First-principles data

Within DFT-r2SCAN, the (110) surface of HfOS (space group P213) (outermost layer S, subsurface HfOS, from the bulk band edges) is found to have an E_vac − E_CBM of 3.49 eV.